Computed values

RPA@r2SCAN gives BaSr$_2$As$_2$ (space group P-3m1) (remark: doubtful: it includes the strain energy of another functional's geometry) a Sr$_3$As$_2$–Ba$_3$As$_2$ mixing energy (P-3m1 endmembers as reference) of -36.44 meV per atom.